First-principles data

| compound | case | theory | remark | mean Bader charge of H2O bound to no cations (at the polarization's negative face) [e] | ⟨d(M–H2O)⟩ for H2O bound to 1 cation on the P− face [Å] | mean Bader charge of H2O ligands bound to 1 cation on the face at the negative end of the polarization [e] |
|---|---|---|---|---|---|---|
| freestanding ZrO2 membrane with (011) faces and 8 cation layers, derived from the polar oIII polymorph (Pca2_1) | P along [001], double-sided H2O adsorption (4 per face) with 1 H⁺ removed at P+ and re-adsorbed at P−, all per 38 Å² cell | r²SCAN+rVV10 | not checked against measurements | 0.00 | 2.42 | -0.01 |